Y6Si2SbTe3 (space group P-1), Ge substituting for Si, 1 in 6
functional: DFT (PBEsol)
substitution energy E_sub: -0.38 eV

BGe5N8 (space group P1), well-separated dopants
functional: r2SCAN meta-GGA
remark: doubtful: the moment doesn't fit the electron count, so bands are partly filled on this k-mesh
net magnetic moment of the simulation cell (spin only): 1.5 μB
maximum local spin moment: 0.472 μB

PdSr2 (space group I4/mcm), (101) face, film thickness 5.1 Å
functional: HSE06 hybrid DFT
work function: 2.46 eV

BaRu2As2, (101) film, about 8 Å thick (on the ordered crystal's own axes)
functional: DFT-LDA
DOS within ~0.2 eV of E_F: 0.939 states/eV per atom